Simulation summary

ZnS (zinc(II) sulfide) (space group Cm, no. 8), Cl_{S} defect (site 4 of 5), 1 in 15 by GGA-PBE (remark: doubtful) → substitutional energy 1.5 eV
Na3LiAl4O8 (space group C2, no. 5), Vac_{Na} (q = 0) defect (site 2 of 2), 32-atom cell by PBE+D4 → cell spin magnetic moment 1 μB, maximum atom-resolved spin moment 0.122 μB
ZrTiSi4(010) surface (space group Amm2, no. 38), 9.0 Å film by revPBE → calculated energy band gap 0.0 eV
Tl3ClBr2 (space group P-6m2, no. 187), Tl_{i} (q = 0) defect, under -2.4% of biaxial strain in the (0001) plane (on the ordered crystal's own axes), 24-atom cell by GGA-PBEsol (remark: doubtful) → cell spin magnetic moment 0.333 μB, maximum atom-resolved spin moment 0.094 μB
Ta2NbMo4 (space group Fmm2, no. 42), W_{Mo} defect (site 3 of 4), 25% W by RPBE → density of electronic states g(E) within roughly 0.4 eV on either side of the Fermi level 0.653 states/eV per atom
Fe3CoNi4 (space group Pm, no. 6) by GGA-PBE → magnetic moment 1.5 Bohr magnetons per atom
ZrPtS2Se2 (space group Pm, no. 6) by GGA-PBE (remark: doubtful) → electron effective mass 0.56 m_e
Au (gold), O_{i} (q = 0) defect, 27-atom cell by GGA-PBEsol → greatest distance moved by any host atom 0.197 Å